Computed values

* Mg4ZnSSeTe3 (Cm): LDA (remark: doubtful: it includes the strain energy of another functional's geometry) formation enthalpy -0.9 eV/atom